Calculated properties

## the reaction CpH* → (Cp)* + H* on Ru(10-11)
rev-vdW-DF2 results
remark: this method missed its lab check
activation energy from the adsorbed reactant: 0.31 eV
transition-state energy referenced to the vapour-phase reactant: -2.44 eV

## InGaZnO4 (amorphous, bare surface), surface In atom (bonded to 3 O; 0.9 Å below the adsorbate-free surface's top heavy atom) beside reacted AlMe2Cl (split into CH3AlCl (on O) and CH3 (on O)), coverage 0.86 per nm²
HSE06 ΔSCF on r2SCAN+rVV10 geometries results
remark: its lab check passed, but had no case like this; one small patch, and a learned potential made the glass; other products may be lower
XPS chemical shift of In 3d5/2 from the substrate component: 0.55 eV

## alpha-quartz SiO2 [P3221], As on Si's site next to B on Si's site, charge -1, spin 1/2, about C1 symmetry, nucleus: As with 4 O at 1.75 to 1.89 Å, part of the defect and with the most spin
DFT-HSE06 results
remark: this charge is never the stable one; the isotropic part lacks core polarization; in a test radical the isotropic part was over 25% off the all-electron value
A_iso(⁷⁵As): 3697 MHz
⁷⁵As anisotropic hyperfine constant b (A∥ = a + 2b): 82.3 MHz

## Si(100)-(2×1) with two H atoms per dimer, one at each end, C atom (in C4H10Al; bonded to 2 H, C and Al; one of 2 alike) of the adsorbed product of the step Si-H* + AlEt3 → Si-AlEt2* + C2H6, coverage 0.85 per nm²
r2SCAN ΔSCF on r2SCAN+rVV10 geometries results
remark: not checked against measurements; the product may have lower forms
C 1s core-level shift vs. C bonded to 2 H, C and Al in gas-phase Al(C2H5)3: -1.05 eV
initial-state part of the C 1s shift (relative to C bonded to 2 H, C and Al in gaseous AlEt3): 0.52 eV
final-state (screening) part of the C 1s shift (relative to C bonded to 2 H, C and Al in gaseous AlEt3): -1.57 eV